Calculations on the Si_B defect (site 2 of 2) in Al2BAs3 in P3m1 (1 out of 6) with r²SCANh (remark: doubtful) yield a cell spin magnetic moment of 0.500 Bohr magnetons and a largest local magnetic moment (spin contribution) of 0.087 Bohr magnetons.

With mBJ, we obtain for the Se_Cl defect in CsO3Cl in P21/m (25% Se doping) a cell spin magnetic moment of 1 Bohr magnetons and a largest local magnetic moment (spin contribution) of 0.243 Bohr magnetons.

Calculations on the Si_Al defect (site 3 of 5) in GaAl5As4Sb2 in P1 (1 out of 10) with DFT-PBE (remark: doubtful) yield a cell spin magnetic moment of 0.049 Bohr magnetons and a largest local magnetic moment (spin contribution) of 0.012 Bohr magnetons.

Calculations on N substituting for O in SrCu2O2 in Fddd (1 in 12) with DFT-PBE yield a cell spin magnetic moment of 1.002 Bohr magnetons and a largest local magnetic moment (spin contribution) of 0.252 Bohr magnetons.